First-principles data

According to r²SCAN, an O vacancy near the interface of a SiO2 layer on top of Si3N4 (1.5 Å deep in a-SiO2 from interface 1, bonded to 2 Si, for E_F at the valence band edge of a-Si3N4 and O2 molecules as the reservoir) (remark: one site in one model; includes a wider rearrangement of the stack; not checked against measurements) has a formation energy (charge 0) of 5.00 eV.